Calculated properties

We ran DFT-LDA on HgGaSbTe(11-20) (R3m) (6.6 Å thick film) and found that its electron affinity is 4.80 eV.

When the (001) surface of Mg3WN3 (Cmcm) (4.4 Å film) is calculated with vdW-DF3-opt2, the electron affinity is 3.08 eV.

When a 2D slab of Sn2HfSiO6 (R3) (2 monolayers) is calculated with rMS-RPBEl (remark: doubtful), the electron affinity is 2.12 eV.

We ran r2SCAN meta-GGA on Li2SrGeS4(1 0 0) (I-42m) (13.0 Å thick film) and found that its electron affinity is 4.04 eV.

We ran r²SCAN+D3(BJ)-ATM on InAl3P3As(0 1 0) (Cm) (4.0 Å thick film) and found that its electron affinity is 3.62 eV.

When the (100) surface of In4GaAs5 (I-4m2) (4.2 Å film) is calculated with DFT (PBEsol), the electron affinity is 3.97 eV.

We ran HSE06 hybrid DFT on Ga6P2As3Sb(0 1 0) (Cm) (12.0 Å thick film) and found that its electron affinity is 3.67 eV.

When the (11-20) surface of Hf2N2Se (P63/mmc) (7.2 Å film) is calculated with r²SCAN+D3(BJ)-ATM, the electron affinity is 4.24 eV.

When Sr2SbSnP(0 1 0) (P2_1/m) (4.4 Å thick film) is calculated with r2SCAN meta-GGA, the electron affinity is 3.34 eV.

When a 2D slab of Sb6SeTe8 (C2/m) (1L nanosheet) is calculated with rVV10, the electron affinity is 4.59 eV.

We ran r²SCAN+SOC on cesium tribromide(0 0 1) (Pnma) (14.3 Å thick film) and found that its electron affinity is 3.99 eV.

We ran r2SCAN meta-GGA on aluminum telluride(0 1 0) (Cc) (6.3 Å thick film) and found that its electron affinity is 4.08 eV.

We ran sX-LDA on a sheet of HfZrS2Se2 (Cm) (1 layer) (remark: doubtful) and found that its electron affinity is 5.31 eV.

When a 2D slab of Zr2Sn3S5Se5 (Cm) (1L nanosheet) is calculated with DFT-LDA, the electron affinity is 6.17 eV.

We ran vdW-DF-cx on Cd2Zn3S2Te3(11-20) (R3m) (4.2 Å thick film) and found that its electron affinity is 3.12 eV.

We ran HISS on a neutral vacant S site (site 5 of 5) in a sheet of WMo2S5Te (cell size N_atoms = 27) (remark: doubtful) and found that its electron affinity is 4.03 eV.